[transition-state theory with Eckart tunneling on r2SCAN-D4//ωB97X-D3(BJ)] gas-phase reaction Mo((CH3)3CN)2(N(CH3)2)2 + SiH3OH → Mo((CH3)3CN)2(N(CH3)2)(OSiH3) + HN(CH3)2, second reactant: a molecular model of a lone silanol, in its smallest model; surface modeled: silica (remark: not checked against measurements; overstated, as the saddle lies below the reactants): log10 of the bimolecular rate constant in cm³/(molecule·s) at 100 °C (high-pressure limit) = -14.2, log10 of the bimolecular rate constant in cm³/(molecule·s) at 200 °C (high-pressure limit) = -14.6, log10 of the bimolecular rate constant in cm³/(molecule·s) at 300 °C (high-pressure limit) = -14.8, log10 of the bimolecular rate constant in cm³/(molecule·s) at 400 °C (high-pressure limit) = -15.0
[transition-state theory with Eckart tunneling on PBE0-D3(BJ)//ωB97X-D3(BJ)] the gas-phase protolysis NiCp2 + CH3C(O)OH → Ni(CH3C(O)O)Cp + CpH (remark: the same calculation in ωB97M-V missed its lab check on rates): log10 of the bimolecular rate constant in cm³/(molecule·s) at 100 °C (high-pressure limit) = -21.5, log10 of the bimolecular rate constant in cm³/(molecule·s) at 200 °C (high-pressure limit) = -19.9, log10 of the bimolecular rate constant in cm³/(molecule·s) at 300 °C (high-pressure limit) = -18.8, log10 of the bimolecular rate constant in cm³/(molecule·s) at 400 °C (high-pressure limit) = -18.0
[transition-state theory with Eckart tunneling on PBE0-D3(BJ)//ωB97X-D3(BJ)] the gas-phase ligand exchange Ta(N(CH3)2)5 + SiH2Cl2 → Ta(N(CH3)2)4Cl + SiH2ClN(CH3)2 (remark: not checked against measurements; overstated, as the saddle lies below the reactants): log10 of the bimolecular rate constant in cm³/(molecule·s) at 100 °C (high-pressure limit) = -18.7, log10 of the bimolecular rate constant in cm³/(molecule·s) at 200 °C (high-pressure limit) = -18.2, log10 of the bimolecular rate constant in cm³/(molecule·s) at 300 °C (high-pressure limit) = -17.9, log10 of the bimolecular rate constant in cm³/(molecule·s) at 400 °C (high-pressure limit) = -17.7
[transition-state theory with Eckart tunneling on r2SCAN-D4//ωB97X-D3(BJ)] gas-phase reaction BHBr2 + H2 → BH2Br + HBr (remark: the same calculation in ωB97M-V missed its lab check on rates): log10 of the bimolecular rate constant in cm³/(molecule·s) at 100 °C (high-pressure limit) = -26.5, log10 of the bimolecular rate constant in cm³/(molecule·s) at 200 °C (high-pressure limit) = -23.3, log10 of the bimolecular rate constant in cm³/(molecule·s) at 300 °C (high-pressure limit) = -21.3, log10 of the bimolecular rate constant in cm³/(molecule·s) at 400 °C (high-pressure limit) = -19.8
[transition-state theory with Eckart tunneling on ωB97M-V//ωB97X-D3(BJ)] gas-phase protolysis Cu(dmap)2 + HN(CH3)2 → Cu(N(CH3)2)(dmap) + Hdmap, Hdmap: 1-dimethylamino-2-propanol, dmap: 1-dimethylamino-2-propoxide (remark: this method missed its lab check on rates): log10 of the bimolecular rate constant in cm³/(molecule·s) at 100 °C (high-pressure limit) = -21.7, log10 of the bimolecular rate constant in cm³/(molecule·s) at 200 °C (high-pressure limit) = -20.3, log10 of the bimolecular rate constant in cm³/(molecule·s) at 300 °C (high-pressure limit) = -19.4, log10 of the bimolecular rate constant in cm³/(molecule·s) at 400 °C (high-pressure limit) = -18.7
[transition-state theory with Eckart tunneling on PBE0-D3(BJ)//ωB97X-D3(BJ)] gas-phase oxygen transfer Rh(C2H4)2(acac) + N2O → RhO(C2H4)2(acac) + N2, acac: acetylacetonate (remark: the same calculation in ωB97M-V missed its lab check on rates; needs a change of spin, so may be far slower; a far lower saddle may exist): log10 of the high-pressure rate constant k∞ (cm³ molecule⁻¹ s⁻¹) on the triplet potential energy surface at T = 100 °C = -39.2, log10 of the high-pressure rate constant k∞ (cm³ molecule⁻¹ s⁻¹) on the triplet potential energy surface at T = 200 °C = -33.6, log10 of the high-pressure rate constant k∞ (cm³ molecule⁻¹ s⁻¹) on the triplet potential energy surface at T = 300 °C = -29.8, log10 of the high-pressure rate constant k∞ (cm³ molecule⁻¹ s⁻¹) on the triplet potential energy surface at T = 400 °C = -27.1
[transition-state theory with Eckart tunneling on PW6B95-D3(BJ)//ωB97X-D3(BJ)] the gas-phase protolysis SiF4 + H2O2 → SiF3OOH + HF (remark: the same calculation in ωB97M-V missed its lab check on rates): log10 of the bimolecular rate constant in cm³/(molecule·s) at 100 °C (high-pressure limit) = -29.7, log10 of the bimolecular rate constant in cm³/(molecule·s) at 200 °C (high-pressure limit) = -26.3, log10 of the bimolecular rate constant in cm³/(molecule·s) at 300 °C (high-pressure limit) = -24.0, log10 of the bimolecular rate constant in cm³/(molecule·s) at 400 °C (high-pressure limit) = -22.4
[transition-state theory with Eckart tunneling on r2SCAN-D4//ωB97X-D3(BJ)] the gas-phase protolysis Ni(CH2CHCH2)Cp + CH3CH2OH → Ni(CH3CH2O)Cp + CH3CHCH2 (remark: the same calculation in ωB97M-V missed its lab check on rates; needs a change of spin, so may be far slower; another path, which needs no crossing of spins, may set the rate): log10 of the high-pressure rate constant k∞ (cm³ molecule⁻¹ s⁻¹) on the triplet potential energy surface at T = 100 °C = -23.7, log10 of the high-pressure rate constant k∞ (cm³ molecule⁻¹ s⁻¹) on the triplet potential energy surface at T = 200 °C = -21.8, log10 of the high-pressure rate constant k∞ (cm³ molecule⁻¹ s⁻¹) on the triplet potential energy surface at T = 300 °C = -20.4, log10 of the high-pressure rate constant k∞ (cm³ molecule⁻¹ s⁻¹) on the triplet potential energy surface at T = 400 °C = -19.5
[transition-state theory with Eckart tunneling on PW6B95-D3(BJ)//ωB97X-D3(BJ)] the gas-phase protolysis WOF4 + CH3CH2OH → WO(CH3CH2O)F3 + HF (remark: the same calculation in ωB97M-V missed its lab check on rates; overstated, as the saddle lies below the reactants): log10 of the bimolecular rate constant in cm³/(molecule·s) at 100 °C (high-pressure limit) = -14.7, log10 of the bimolecular rate constant in cm³/(molecule·s) at 200 °C (high-pressure limit) = -14.7, log10 of the bimolecular rate constant in cm³/(molecule·s) at 300 °C (high-pressure limit) = -14.6, log10 of the bimolecular rate constant in cm³/(molecule·s) at 400 °C (high-pressure limit) = -14.6
[transition-state theory with Eckart tunneling on r2SCAN-D4//ωB97X-D3(BJ)] gas-phase reaction TaClF4 + HCl → TaCl2F3 + HF (remark: the same calculation in ωB97M-V missed its lab check on rates): log10 of the bimolecular rate constant in cm³/(molecule·s) at 100 °C (high-pressure limit) = -15.2, log10 of the bimolecular rate constant in cm³/(molecule·s) at 200 °C (high-pressure limit) = -14.8, log10 of the bimolecular rate constant in cm³/(molecule·s) at 300 °C (high-pressure limit) = -14.5, log10 of the bimolecular rate constant in cm³/(molecule·s) at 400 °C (high-pressure limit) = -14.3
[transition-state theory with Eckart tunneling on ωB97M-V//ωB97X-D3(BJ)] the gas-phase protolysis TiBr4 + CH3SH → Ti(CH3S)Br3 + HBr (remark: this method missed its lab check on rates): log10 of the bimolecular rate constant in cm³/(molecule·s) at 100 °C (high-pressure limit) = -25.3, log10 of the bimolecular rate constant in cm³/(molecule·s) at 200 °C (high-pressure limit) = -22.8, log10 of the bimolecular rate constant in cm³/(molecule·s) at 300 °C (high-pressure limit) = -21.2, log10 of the bimolecular rate constant in cm³/(molecule·s) at 400 °C (high-pressure limit) = -20.0
[transition-state theory with Eckart tunneling on ωB97M-V//ωB97X-D3(BJ)] homogeneous gas reaction in which W(CO)5 oxidatively adds HBr to afford WHBr(CO)5 (remark: this method missed its lab check on rates; in ωB97M-V at 300 °C it's limited by collisions, so only an upper bound; part of the path wasn't followed, so the barrier may be higher; overstated, as the saddle lies below the reactants; may be far slower at low pressure): log10 of the bimolecular rate constant in cm³/(molecule·s) at 100 °C (high-pressure limit) = -9.6, log10 of the bimolecular rate constant in cm³/(molecule·s) at 200 °C (high-pressure limit) = -9.5, log10 of the bimolecular rate constant in cm³/(molecule·s) at 300 °C (high-pressure limit) = -9.5, log10 of the bimolecular rate constant in cm³/(molecule·s) at 400 °C (high-pressure limit) = -9.6
[transition-state theory with Eckart tunneling on r2SCAN-D4//ωB97X-D3(BJ)] gas-phase ligand exchange between TaI5 and SiCl4 to form TaClI4 and SiCl3I (remark: not checked against measurements): log10 of the bimolecular rate constant in cm³/(molecule·s) at 100 °C (high-pressure limit) = -29.9, log10 of the bimolecular rate constant in cm³/(molecule·s) at 200 °C (high-pressure limit) = -26.9, log10 of the bimolecular rate constant in cm³/(molecule·s) at 300 °C (high-pressure limit) = -24.8, log10 of the bimolecular rate constant in cm³/(molecule·s) at 400 °C (high-pressure limit) = -23.4
[transition-state theory with Eckart tunneling on PW6B95-D3(BJ)//ωB97X-D3(BJ)] gas-phase reaction SiF4 + PH3 → PH2SiF3 + HF (remark: the same calculation in ωB97M-V missed its lab check on rates): log10 of the bimolecular rate constant in cm³/(molecule·s) at 100 °C (high-pressure limit) = -44.9, log10 of the bimolecular rate constant in cm³/(molecule·s) at 200 °C (high-pressure limit) = -38.2, log10 of the bimolecular rate constant in cm³/(molecule·s) at 300 °C (high-pressure limit) = -33.7, log10 of the bimolecular rate constant in cm³/(molecule·s) at 400 °C (high-pressure limit) = -30.5
[transition-state theory with Eckart tunneling on ωB97M-V//ωB97X-D3(BJ)] gas-phase ligand exchange SiH2Cl2 + Si(CH3)3(N(CH3)2) → SiHCl2N(CH3)2 + SiH(CH3)3 (remark: not checked against measurements; part of the path wasn't followed, so the barrier may be higher): log10 of the bimolecular rate constant in cm³/(molecule·s) at 100 °C (high-pressure limit) = -30.0, log10 of the bimolecular rate constant in cm³/(molecule·s) at 200 °C (high-pressure limit) = -27.1, log10 of the bimolecular rate constant in cm³/(molecule·s) at 300 °C (high-pressure limit) = -25.3, log10 of the bimolecular rate constant in cm³/(molecule·s) at 400 °C (high-pressure limit) = -23.9
[transition-state theory with Eckart tunneling on PBE0-D3(BJ)//ωB97X-D3(BJ)] gas-phase ligand exchange between SnH2Cl2 and SiH4 to form SnH3Cl and SiH3Cl (remark: not checked against measurements): log10 of the bimolecular rate constant in cm³/(molecule·s) at 100 °C (high-pressure limit) = -30.4, log10 of the bimolecular rate constant in cm³/(molecule·s) at 200 °C (high-pressure limit) = -26.7, log10 of the bimolecular rate constant in cm³/(molecule·s) at 300 °C (high-pressure limit) = -24.3, log10 of the bimolecular rate constant in cm³/(molecule·s) at 400 °C (high-pressure limit) = -22.5